Computed values

[transition-state theory on r2SCAN+rVV10] a-TiO2 with an OH site density of 4.1 sites/nm², reaction O-H* + Ru(tmm)(CO)3 → O-Ru(CO)3(tmm·H)* (Ru(tmm)(CO)3 = tricarbonyl(trimethylenemethane)ruthenium) at a full inhibitor layer of (dimethylamino)trimethylsilane (bound by SiMe3(NMe2) + H* → SiC3H9* + C2H7N; 3.4 per nm²), less one molecule per cell,, surface cell area 1.46 nm², p = 10 Pa (remark: not checked against measurements; one patch of a glass that a learned potential made; the product can fall back, so it assumes a further step that takes 1 s; with estimated vibrations): log10 of net reaction events per site per second at 150 °C, disregarding competing reactions = -5.0, log10 of net reaction events per site per second at 250 °C, disregarding competing reactions = -6.7, log10 of net reaction events per site per second at 350 °C, disregarding competing reactions = -7.9
[transition-state theory on r2SCAN+rVV10] bare Ru(0001), reaction TiCl4 → TiCl3* + Cl* at a full inhibitor layer of aniline (bound by aniline → C6H6N* + ½ H2; 1.9 per nm²), 1.57 nm² cell, gas at 10 Pa (remark: not checked against measurements; the product can fall back, so it assumes a further step that takes 1 s; with estimated vibrations): log10 of net reaction events per site per second at 150 °C, disregarding competing reactions = 1.8, log10 of net reaction events per site per second at 250 °C, disregarding competing reactions = 1.6, log10 of net reaction events per site per second at 350 °C, disregarding competing reactions = 1.5
[transition-state theory on ωB97M-V//r2SCAN+rVV10] amorphous HfO2 with 6.7 OH per nm², reaction C3H9OSi* + H2 → C3H10OSi + H* at a full inhibitor layer of (dimethylamino)trimethylsilane (bound by SiMe3(NMe2) + H* → SiC3H9* + C2H7N; 2.5 per nm²), 1.19 nm² cell, gas at 10 Pa (remark: r2SCAN+rVV10 missed its lab check on layers' densities and losses; one patch of a glass that a learned potential made): log10 of net reaction events per site per second at 150 °C, disregarding competing reactions = -17.9, log10 of net reaction events per site per second at 250 °C, disregarding competing reactions = -14.1, log10 of net reaction events per site per second at 350 °C, disregarding competing reactions = -11.6, log10 of net reaction events per site per second at 450 °C, disregarding competing reactions = -9.7
[transition-state theory on rev-vdW-DF2//r2SCAN+rVV10] bare W(110), reaction Mo(MeCp)(CO)2(NO) → O* + C8H7MoNO2* (Mo(MeCp)(CO)2(NO) = dicarbonyl(methylcyclopentadienyl)(nitrosyl)molybdenum) at a full inhibitor layer of aniline (bound by aniline → C6H6N* + ½ H2; 2.0 per nm²), less one molecule per cell,, 1.48 nm² cell, gas at 10 Pa (remark: not checked against measurements; with estimated vibrations): log10 of net reaction events per site per second at 150 °C, disregarding competing reactions = 4.2, log10 of net reaction events per site per second at 250 °C, disregarding competing reactions = 4.2, log10 of net reaction events per site per second at 350 °C, disregarding competing reactions = 4.1
[transition-state theory on r2SCAN+rVV10] pristine (100) surface of TiN, reaction Ru(tmm)(CO)3 → Ru(tmm)(CO)2* + CO* (Ru(tmm)(CO)3 = tricarbonyl(trimethylenemethane)ruthenium) at a full inhibitor layer of N,N-dimethylaniline (bound by PhNMe2 → C8H10N* + ½ H2; 2.2 per nm²), surface cell area 1.78 nm², p = 10 Pa (remark: not checked against measurements; a by-product's leaving isn't counted; its electronic state is in doubt; the product can fall back, so it assumes a further step that takes 1 s; with estimated vibrations): log10 of net reaction events per site per second at 150 °C, disregarding competing reactions = -22.5, log10 of net reaction events per site per second at 250 °C, disregarding competing reactions = -20.8, log10 of net reaction events per site per second at 350 °C, disregarding competing reactions = -19.6
[transition-state theory on rev-vdW-DF2//r2SCAN+rVV10] clean (111) facet of Cu, reaction C5H4N* + H2 → pyridine + H* at a full inhibitor layer of pyridine (bound by pyridine → C5H4N* + ½ H2; 4.7 per nm²), surface cell area 1.48 nm², p = 10 Pa (remark: r2SCAN+rVV10 missed its lab check on layers' densities and losses): log10 of net reaction events per site per second at 150 °C, disregarding competing reactions = -6.6, log10 of net reaction events per site per second at 250 °C, disregarding competing reactions = -4.7, log10 of net reaction events per site per second at 350 °C, disregarding competing reactions = -3.5, log10 of net reaction events per site per second at 450 °C, disregarding competing reactions = -2.6
[transition-state theory on HSE06-D3(BJ)//r2SCAN+rVV10] a-SiO2 with an OH site density of 4.1 sites/nm², reaction O-H* + Ru(tmm)(CO)3 → O-Ru(CO)3(tmm·H)* (Ru(tmm)(CO)3 = tricarbonyl(trimethylenemethane)ruthenium) at a full inhibitor layer of acetic acid (bound by AcOH + OH* → C2H3O2* + H2O; 3.4 per nm²), surface cell area 1.45 nm², p = 10 Pa (remark: not checked against measurements; an unconfirmed saddle; one patch of a glass that a learned potential made; the product can fall back, so it assumes a further step that takes 1 s; the slab has a lower form; with estimated vibrations): log10 of net reaction events per site per second at 150 °C, disregarding competing reactions = -27.1, log10 of net reaction events per site per second at 250 °C, disregarding competing reactions = -24.7, log10 of net reaction events per site per second at 350 °C, disregarding competing reactions = -23.0
[transition-state theory on r2SCAN+rVV10] a-MoO3 surface (4.1 OH nm⁻²) representing the native oxide of molybdenum, reaction [C6H6N]* + HfCl4 → Cl* + [C6H6N]HfCl3 at a full inhibitor layer of aniline (bound by aniline + OH* → C6H6N* + H2O; 2.7 per nm²), less one molecule per cell,, surface cell area 1.46 nm², p = 10 Pa (remark: not checked against measurements; a structure isn't fully relaxed; no saddle was found; one patch of a glass that a learned potential made; the products lie above the transition state; with estimated vibrations): log10 of net reaction events per site per second at 150 °C, disregarding competing reactions = -9.4, log10 of net reaction events per site per second at 250 °C, disregarding competing reactions = -4.5, log10 of net reaction events per site per second at 350 °C, disregarding competing reactions = -2.8